DFT results

When a neutral Cd-on-Mg antisite defect in ordered Mg₀.₅Cd₀.₅S₀.₇₅Se₀.₂₅ (Cmmm, orthorhombic) (32 atoms per supercell, pure elements as reference) is calculated with SevenNet-0 (machine-learned potential), the E_form is 1.65 eV.

We ran r2SCAN meta-GGA on TaMoRu₅Co (I4mm, tetragonal) and found that its formation energy from the elements is -0.07 eV/atom.